We ran PBEsol on r2SCAN+rVV10 geometries on a free-standing (100) film of 4 cation layers cut from polar orthorhombic (Pca21) Hf0.5Zr0.5O2 (polar axis c, Hf and Zr in alternate planes, with 2 H2O taken up on each face per 26 Å² cell) (remark: not checked against measurements; sensitive to the arrangement of H) and found that its ΔE_vac (P+ surface minus P− surface) is -0.25 eV.